Simulation summary

crystal; space group; case; method; mean r2SCAN linear-response U [eV]; average metal–ligand intersite Hubbard V from linear response (r2SCAN) [eV]
ordered Rb0.5Li0.5MnP; P4/nmm; element: Mn; r2SCAN+U+V; 5.08; 0.21
F6LiV2; P-31c; element: V; r2SCAN+U+V; 5.49; 1.24
Sc2Te3; Fddd; element: Sc; r2SCAN+U+V; 4.22; 0.25
F3V; R-3c; element: V; r2SCAN+U+V; 5.47; 1.36
FeLi2MnO4; P2/m; -; r2SCAN+U+V; 4.76; 0.77
MgMnS2; Pbcn; element: Mn; r2SCAN+U+V; 5.07; 0.22
CoCs2F6Pd; P4/mmm; element: Pd; r2SCAN+U+V; 4.79; 1.43
ClFeO; Pmmn; element: Fe; r2SCAN+U+V; 4.77; 0.58
Co3F12Mn; C2/c; element: Mn; r2SCAN+U+V; 6.12; 1.30
Cl4CrMn; Fdd2; element: Cr; r2SCAN+U+V; 5.35; 0.19
Cs2CoF6; Fm-3m; element: Co; r2SCAN+U+V; 5.47; 1.65
CrMnO4Zn; C2/c; element: Mn; r2SCAN+U+V; 6.26; 0.85
Cl4MgMn; Fdd2; element: Mn; r2SCAN+U+V; 4.49; 0.08
Cl3RbV; P63/mmc; element: V; r2SCAN+U+V; 4.66; 0.11
FeBr2; Pnma; element: Fe; r2SCAN+U+V; 4.75; 0.00
CuFeO(OH)2F; Cc; element: Fe; r2SCAN+U+V; 5.08; 0.79
Cs2MnF5; P4/mmm; element: Mn; r2SCAN+U+V; 4.85; 1.62
Li2MnN2; I-4; element: Mn; r2SCAN+U+V; 6.61; 1.14
F15Fe3Mn2; C2; element: Mn; r2SCAN+U+V; 6.30; 1.58
Li2Mn2OTe2; I4/mmm; element: Mn; r2SCAN+U+V; 4.81; 0.13
BeF9Ni2; P1; element: Ni; r2SCAN+U+V; 6.70; 0.96
Cl6CrMn2; Pnnm; element: Cr; r2SCAN+U+V; 5.58; 0.34
ClF5Fe2; Imm2; element: Fe; r2SCAN+U+V; 4.87; 1.03
F6FeMgMn; C2/m; element: Mn; r2SCAN+U+V; 4.45; 1.25